Compound & Symmetry & Case & Theory & Remark & Result \\
\hline
gaseous AlH(PH3) & - & name: hydrido(phosphine)aluminium & binary-encounter-Bethe (BEB) theory on G0W0 levels//ωB97X-D3(BJ) & not checked against measurements & total electron-impact ionization cross section at 50 eV 10.3 Å²; total electron-impact ionization cross section at 70 eV 9.89 Å²; total electron-impact ionization cross section at 100 eV 8.85 Å²; total electron-impact ionization cross section at 200 eV 6.26 Å²; total electron-impact ionization cross section at 500 eV 3.37 Å²; total electron-impact ionization cross section at 1000 eV 1.97 Å² \\
amorphous indium gallium oxide with an atomic In:Ga ratio of 2:1 & - & O atom (bonded to 3 In; 2.56 Å from the defect) at an O vacancy with one H 4.3 Å away (charge -1; as H on metal; the missing O was bonded to 2 In and 1 Ga; the metals nearest to the vacant site are In at 1.8 Å, In at 2.0 Å, In at 2.2 Å, In at 2.3 Å and In at 3.8 Å) & r2SCAN & such values missed their lab check; a learned potential made the glass; it may ionize in a larger cell; metals trap two of the electrons, and in HSE06 such forms are almost never as stable as charge +1 & quadrupole coupling C_Q of ¹⁷O -2.99 MHz; field-gradient asymmetry η 0.83 \\
Si on Hf's site near the interface of monoclinic HfO2(001) on amorphous SiO2 & - & 3.9 Å into the monoclinic HfO2 from interface 1, at a site bonded to 7 O & HSE06 & one site in one model; this method missed its lab check & isotropic Si-29 hyperfine coupling of the atom with the most spin (charge state -1) -1513.2 MHz \\
H2O* + O* → 2 OH* on the Al-terminated Ni2Al3(10-11) surface & - & - & optB88-vdW//rev-vdW-DF2 & the same calculation in rev-vdW-DF2 missed its lab check & activation barrier from the separately adsorbed reactants 0.11 eV \\
clean Ta(110) single-crystal surface & - & ordered monolayer of the carboxylic acid C7HF5O2 (R-COOH → RCOO* + ½ H2, R = pentafluorophenyl) & BEEF-vdW on rev-vdW-DF2 geometries & this kind of calculation missed its lab check; at one density or more, a carboxylate has bent over, and binds through its carbon too & packing density with the lowest energy per molecule (out of 3.26, 3.72 and 4.35) 3.26 molecules/nm² \\
bond scission in Si3H8* yielding SiH3SiH2SiH2* + H* on Si-terminated NiSi2(111) after adsorption of an additional 15.6 Si atoms nm⁻² & - & 1.15 nm² cell & harmonic transition-state theory on rev-vdW-DF2 & this method missed its lab check on clean surfaces' barriers & log10 of the forward rate constant in s⁻¹ (200 °C) 4.8; log10 of the forward rate constant in s⁻¹ (300 °C) 6.1; log10 of the forward rate constant in s⁻¹ (400 °C) 6.9; log10 of the reaction probability per collision from the gas (300 °C) -6.7 \\
beta-silicon nitride & - & Si–O defect pair (Si_N–O_N), charge -1, spin 1/2, on the N site with 3 Si at a mean 1.74 Å and the N site with 3 Si at a mean 1.74 Å, about C1 symmetry, nucleus: N with 3 Si at 1.72 to 1.78 Å, 1.78 Å from the atom with the most spin & HSE06 & - & isotropic ¹⁴N hyperfine coupling a 15.1 MHz; axial ¹⁴N hyperfine coupling b (A∥ = a + 2b) 1.79 MHz; quadrupole coupling eQVzz/h of ¹⁴N -2.22 MHz; field-gradient asymmetry η 0.16; net spin on the atom (in its Voronoi cell) 0.040 electrons; net s spin on the atom (in its PAW sphere) 0.005 electrons \\
gas-phase silylation TaH3Cp2 + Si2H6 → TaH2(SiH3)Cp2 + SiH4 & - & - & PW6B95-D3(BJ)//ωB97X-D3(BJ) & not checked against measurements & activation enthalpy at 298 K (from separated reactants, singlet path) 155.4 kJ/mol \\
OsAl & Pm-3m & free-standing 0.57 nm diameter [111] nanowire, 10 atoms per repeat, as Al5Os5 & r2SCAN & this method missed its lab check on elements' work functions; partly reconstructed from the ideal cut; magnetic here, unlike the bulk, perhaps spuriously & work function 4.58 eV \\
amorphous ZrO2 on an amorphous Al2O3 substrate & - & O atom (bonded to 3 Zr at 2.07 to 2.15 Å; 2.0 Å from the defect's centre; 3.9 Å into the amorphous ZrO2 from the interface) at an O vacancy (charge +2; 5.7 Å into the amorphous ZrO2 from the interface) in a stack & r2SCAN ΔSCF on HSE06 geometries & atoms' shifts narrowly missed their lab check; one small model of the interface; includes a wider rearrangement of the stack & core-level O 1s binding-energy shift (relative to the same atom without the defect) 1.13 eV \\
pyridine adsorbed on bare Ge(111), with adatoms and rest atoms (2×2) & - & coverage 0.60 per nm², intact & r2SCAN+rVV10 & - & shortest bond from adsorbate N to surface Ge 2.04 Å; largest change in C-N bond length on adsorption 0.010 Å \\
unsaturated bond on a Si atom bonded to three C atoms, close to the interface of SiO2 on the polar faces of 4H-SiC, model 3 & - & 0.6 Å into the 4H-SiC from interface 1, the Si face, (0001), of 4H-SiC against SiO2, total charge 0, reaction: Si• + NH3 → Si-NH2 + H & LC-ωPBE & one path at one site in one model; the dangling bond's spin starts on another atom; the bonds that change differ from those named; the released atom ends up bonded, not free; not checked against measurements & energy of the initial state relative to the neutral dangling bond alone and NH3 in the gas -0.83 eV; energy of the transition state relative to the neutral dangling bond alone and NH3 in the gas -0.03 eV; energy of the final state relative to the neutral dangling bond alone and NH3 in the gas -2.13 eV \\
amorphous InGaZnO4 cooled from the melt at 270 K/ps & - & H atom (neighbours Ga at 1.68 Å (which has 2 O), Ga at 1.85 Å (4 O); nearest O at 2.33 and 2.52 Å) at an O vacancy with one H 2.7 Å away (charge -1; as H on metal; the missing O was bonded to 1 In, 1 Ga and 1 Zn; the metals nearest to the vacant site are In at 1.3 Å, Ga at 1.6 Å, Zn at 2.7 Å, In at 3.1 Å and Ga at 3.4 Å) & LAK on r2SCAN geometries & such values missed their lab check, which had only other elements; a learned potential made the glass; metals trap two of the electrons, and in HSE06 such forms are almost never as stable as charge +1 & quadrupole coupling C_Q of ²H 0.071 MHz; field-gradient asymmetry η 0.11 \\
sinoite (disilicon dinitride oxide) & - & P–Al defect pair (P_Si–Al_Si), charge -1, spin 1/2, about C1 symmetry, nucleus: Al with 1 O at 1.78 Å and 3 N at 1.82 to 1.84 Å, part of the defect, 2.9 Å from the atom with the most spin & PBEsol on HSE06 geometries & this charge is never the stable one & quadrupole coupling eQVzz/h of ²⁷Al 5.87 MHz; net spin on the atom (in its Voronoi cell) 0.004 electrons \\
Q³ α-cristobalite SiO2(101) surface (4.9 SiOH nm⁻²) & - & band of the antisymmetric Si-O stretch of O bonded to two Si (one mode per cell) at the reacting site before the step O-SiMe3* + GaMe3 → O-GaMe2* + SiMe4 (earlier: SiMe3(NMe2) binds at O-H and loses NMe2 as HNMe2), 1.6 nm² cell & rev-vdW-DF2 & not checked against measurements & infrared intensity (per cell, field normal to the surface) 310 km/mol \\
wurtzite zinc oxide & P6_3mc & In–Ag defect pair (In_Zn–Ag_Zn), charge +1, spin 1/2, about C1 symmetry, nucleus: O with 3 Zn at 1.93 to 1.99 Å and 1 Ag at 2.07 Å, 2.07 Å from the atom with the most spin & DD-PBE0 on HSE06 geometries & - & isotropic ¹⁷O hyperfine coupling a -21.2 MHz; axial ¹⁷O hyperfine coupling b (A∥ = a + 2b) -24.5 MHz; quadrupole coupling eQVzz/h of ¹⁷O -1.92 MHz; net spin on the atom (in its Voronoi cell) 0.145 electrons \\